Computed values

Task: estimate the r2SCAN meta-GGA result for the (100) surface of CuSrSF (space group P4/nmm) (top layer CuSrSF, then CuSrSF).
Answer: outward relaxation of surface Sr atoms relative to the slab center -0.11 Å, outward relaxation of surface Cu atoms relative to the slab center -0.55 Å, outward relaxation of surface S atoms relative to the slab center 0.08 Å and outward relaxation of surface F atoms relative to the slab center 0.28 Å